r2SCAN+rVV10 run on short-circuited TiN(111)/Al₀.₆₇Sc₀.₃₃N(0001)/TiN(111) capacitor with a wurtzite film and Ti-terminated electrodes, 8 cation planes thick, ordered alloy with zigzag chains of the rarer cation, rock-salt TiN strained to fit the film, abrupt single-domain model, with Mo in place of the metal of the electrode's first plane at its top interface, polarized away from the top interface, planes counted from the interface that the polarization points away from (remark: not checked against measurements; the electrode is strained by up to 5.6%; an electrode reconstructed) finished: Bader charge averaged over the cations in cation plane 7 = 2.22 e, Bader charge averaged over the cations in cation plane 8 = 1.72 e
r2SCAN+rVV10 run on a shorted capacitor of wurtzite Al0.67Sc0.33N (0001) between Pt(111) electrodes, 8 cation planes thick, ordered alloy with zigzag chains of the rarer cation, fcc Pt strained to fit the film, abrupt single-domain model, polarized from bottom to top, with one added H atom in the layer of cation plane 5 from the bottom, one per 55 Å², neutral cell, planes counted from the interface that the polarization points away from (remark: not checked against measurements) finished: Bader charge averaged over the cations in cation plane 7 = 2.22 e, Bader charge averaged over the cations in cation plane 8 = 2.18 e
r2SCAN+rVV10 run on W/o-ZrO₂/W stack in short circuit ((001)-oriented Pca2_1 film, (110)-oriented metal), 8 cation planes thick, bcc W strained to fit the film, abrupt single-domain model, polarization counted from cubic fluorite, with 1/2 N added for each outermost cation at its top interface, polarized toward the top interface, planes counted from the interface that the polarization points away from (remark: not checked against measurements) finished: Bader charge averaged over the cations in cation plane 7 = 2.68 e, Bader charge averaged over the cations in cation plane 8 = 2.45 e
r2SCAN+rVV10 run on wurtzite AlN(0001) capacitor with short-circuited Pt(111) electrodes, 8 cation planes thick, fcc Pt strained to fit the film, abrupt single-domain model, with 1/3 H added for each outermost cation at its top interface, polarized toward the top interface, planes counted from the interface that the polarization points away from (remark: not checked against measurements; an electrode reconstructed) finished: Bader charge averaged over the cations in cation plane 7 = 2.39 e, Bader charge averaged over the cations in cation plane 8 = 2.35 e
r2SCAN+rVV10 run on TiN/o-ZrO₂/TiN stack in short circuit ((001)-oriented Pca2_1 film, Ti-terminated (111) electrodes), 8 cation planes thick, rock-salt TiN strained to fit the film, abrupt single-domain model, polarization counted from cubic fluorite, with 1/2 O added and 1/2 H added for each outermost cation at its top interface, polarized away from the top interface, planes counted from the interface that the polarization points away from (remark: not checked against measurements) finished: Bader charge averaged over the cations in cation plane 7 = 2.63 e, Bader charge averaged over the cations in cation plane 8 = 1.90 e
r2SCAN+rVV10 run on Mo/o-HfO₂/Mo stack in short circuit ((001)-oriented Pca2_1 film, (110)-oriented metal), 8 cation planes thick, bcc Mo strained to fit the film, abrupt single-domain model, polarization counted from cubic fluorite, with 1/2 O added and 1/2 H added for each outermost cation at its top interface, polarized away from the top interface, planes counted from the interface that the polarization points away from (remark: not checked against measurements) finished: Bader charge averaged over the cations in cation plane 7 = 2.65 e, Bader charge averaged over the cations in cation plane 8 = 2.30 e
r2SCAN+rVV10 run on MFM capacitor of tetragonal (P4mm) PbZr₀.₅Ti₀.₅O₃ (001) with its TiN(001) top and bottom electrodes shorted, 17 cation planes thick, ending in PbO, ordered alloy, rock-salt TiN strained to fit the film, abrupt single-domain model, planes counted from the interface that the polarization points away from (remark: not checked against measurements; the electrode is strained by up to 5.5%) finished: Bader charge averaged over the cations in cation plane 7 = 1.40 e, Bader charge averaged over the cations in cation plane 8 = 2.45 e, Bader charge averaged over the cations in cation plane 9 = 1.40 e, Bader charge averaged over the cations in cation plane 10 = 2.45 e, Bader charge averaged over the cations in cation plane 11 = 1.40 e, Bader charge averaged over the cations in cation plane 12 = 2.45 e
r2SCAN+rVV10 run on wurtzite Ga₀.₆₇Sc₀.₃₃N(0001) capacitor with short-circuited Ir(111) electrodes, thickness 8 cation layers, zigzag-chain ordering of the minority cation, fcc-Ir strained to the film's in-plane lattice, single domain, abrupt interfaces, P pointing from the first layer to the last (remark: not checked against measurements) finished: Bader charge averaged over the cations in cation plane 7 = 1.69 e, Bader charge averaged over the cations in cation plane 8 = 1.55 e
r2SCAN+rVV10 run on MFM capacitor of tetragonal (P4mm) PbZr₀.₅Ti₀.₅O₃ (001) with its TiC(001) top and bottom electrodes shorted, 17 cation planes thick, ending in PbO, ordered alloy, rock-salt TiC strained to fit the film, abrupt single-domain model, planes counted from the interface that the polarization points away from (remark: not checked against measurements; the electrode is strained by up to 7.7%) finished: Bader charge averaged over the cations in cation plane 7 = 1.40 e, Bader charge averaged over the cations in cation plane 8 = 2.46 e, Bader charge averaged over the cations in cation plane 9 = 1.40 e, Bader charge averaged over the cations in cation plane 10 = 2.46 e, Bader charge averaged over the cations in cation plane 11 = 1.40 e, Bader charge averaged over the cations in cation plane 12 = 2.46 e
r2SCAN+rVV10 run on shorted ferroelectric capacitor with P4mm KNbO₃(001) meeting the terminal Rh plane of RhAl(001) at both interfaces, 16 cation planes thick, ending in NbO2 below and KO above, CsCl-type RhAl strained to fit the film, abrupt single-domain model, polarized toward the top interface, reached by spontaneous reversal from the opposite polarity, planes counted from the interface that the polarization points away from (remark: not checked against measurements; the electrode is strained by up to 5.6%) finished: Bader charge averaged over the cations in cation plane 7 = 2.85 e, Bader charge averaged over the cations in cation plane 8 = 0.83 e, Bader charge averaged over the cations in cation plane 9 = 2.85 e, Bader charge averaged over the cations in cation plane 10 = 0.83 e, Bader charge averaged over the cations in cation plane 11 = 2.85 e, Bader charge averaged over the cations in cation plane 12 = 0.83 e
r2SCAN+rVV10 run on wurtzite AlN(0001) slab between two CoAl(110) contacts held at equal potential, 8 cation planes thick, CsCl-type CoAl strained to fit the film, abrupt single-domain model, polarized from bottom to top, with one N vacancy in the outermost layer at the top interface, one per 42 Å², neutral cell, planes counted from the interface that the polarization points away from (remark: not checked against measurements) finished: Bader charge averaged over the cations in cation plane 7 = 2.26 e, Bader charge averaged over the cations in cation plane 8 = 2.03 e